DFT results

r2SCAN+rVV10 run on a-SnO2–Al2O3–SiO2–In2O3 (55.7 mol% SnO2, 19 mol% Al2O3, 17.7 mol% SiO2, 7.6 mol% In2O3) (remark: a learned potential made the glass) finished: electronic dielectric constant = 3.58, static dielectric constant = 12.1